First-principles data

| crystal | system | method | remark | stable charge with the Fermi level at the VBM of orthorhombic HfO2 [e] | stable charge with the Fermi level at the CBM of orthorhombic HfO2 [e] |
|---|---|---|---|---|---|
| interstitial O near the interface of orthorhombic HfO2(100) on amorphous SiO2 | 1.2 Å into the amorphous SiO2 from interface 1, bonded to 2 O at charge +2, bonded to 1 Hf + 1 Si at charge -2 | HISS | one site in one model; shallow levels aren't counted; includes a wider rearrangement of the stack; the defect moves or rebonds away from this site; its depth differs with its charge | 2 | -2 |
| H interstitial defect in the vicinity of the orthorhombic HfO<sub>2</sub>(100)/a-Al<sub>2</sub>O<sub>3</sub> interface | 1.5 Å into the orthorhombic HfO2 from interface 1, bonded to 1 Hf + 1 O at charge +1, bonded to 2 Hf at charge -1 | HISS | one site in one model; shallow levels aren't counted | 1 | -1 |